Computed values

At the r2SCANh+D4 level, ordered Al0.5Ga0.5Sb (P-4m2, no. 115) (remark: doubtful: it includes the strain energy of another functional's geometry) shows an energy of mixing from GaSb and AlSb in the F-43m structure of 3.418 meV/atom.
At the SCAN level, ordered Al0.75Ga0.25Sb (P-43m, no. 215) (remark: doubtful: it includes the strain energy of another functional's geometry) shows an energy of mixing from GaSb and AlSb in the F-43m structure of 2.748 meV/atom.